Calculated properties

[r2SCAN meta-GGA] monoclinic HfO2 in P21/c, Cu substitutional on Hf, net magnetization 1 μB (q = 0), 2 μB (q = -1), metastable geometry for q = 0 (remark: the same atoms are lower as another defect; may be a broken-symmetry spin state; the spin is unsure; such values missed their lab check): effective phonon energy ħΩ in charge state 0, along the 0/-1 configuration coordinate = 21 meV, lattice relaxation energy in charge state -1, starting from the relaxed structure of charge state 0 = 0.83 eV, Huang–Rhys factor S for relaxation in charge state -1 from the geometry of charge state 0 = 21, effective phonon energy ħΩ in charge state -1, along the 0/-1 configuration coordinate = 31 meV, PL FWHM (0 K, electron capture, initial charge 0) = 0.51 eV